DFT results

Crystal & Symmetry & Case & Functional & Result \\
\hline
YTlBr4 & Cmmm & - & PET-OMAD-S (machine-learned potential) & enthalpy of formation -1.62 eV per atom \\
stannite Cu$_2$HgSiTe$_4$ & I$\bar{4}$2m & - & DFT (r2SCAN) & bulk modulus 54 GPa \\
HfRu$_2$IrO$_8$ & Pmmm & +3% biaxial strain in the (100) plane & DFT (PBE) & average DOS within approximately ±0.4 eV of the Fermi level 0.635 states/eV per atom; strain energy per atom 22.63 meV atom⁻¹; mean in-plane stress σ$_∥$ (positive = tensile) 10.37 GPa \\
NbVO4 & Pmn21 & - & PBE+U & average DOS within approximately ±0.4 eV of the Fermi level 0.213 states/eV per atom; spin polarization near the Fermi level 56.11 %; highest spin moment of any atom 1.808 μB \\